## tetragonal BaPbRu2O6 (I-42m)
PBEsol results
lattice parameter along the a axis: 5.585 Å
cell length c: 7.935 Å
ρ: 8.625 g/cc
mean nearest-neighbour distance: 2.115 Å

## Cs2Tl2Br3Cl3 (Fmm2)
MACE-MPA-0 (machine-learned potential) results
lowest optical phonon frequency at Γ (imaginary shown as negative): -29.12 cm-1